Computed values

crystal	symmetry	method	net spin moment [μB/atom]
MgZn7Se8	F-43m	r2SCAN+rVV10	0.00
Ni₂₀Mo₃B₆	C2/m, no. 12	r²SCAN	0.00
La₃N₄H₃	I4mm, no. 107	r²SCAN	0.00
Os₂Ti₃C₂	R-3m, no. 166	r²SCAN	0.00